{"formula": "CuSi4P3", "sg": "Pc", "xc": "DFT-r2SCAN", "ρ [g cm⁻³]": 3.03, "E_compound − E_competing phases [meV per atom]": 6, "crystal binding energy relative to isolated atoms [eV atom⁻¹]": 4.29}
{"formula": "Al3BN4", "sg": "I-42m", "xc": "G0W0@r²SCAN", "smallest vertical quasi-particle gap at the G₀W₀ level with an r²SCAN reference [eV]": 4.98, "r2SCAN-based G0W0 direct–fundamental gap difference [eV]": 0.00}